{"formula": "CsAu2F7", "sg": "C2/c", "case": "(001)-oriented surface, 6.3 Å thick", "xc": "HSE", "electron affinity [eV]": 4.91}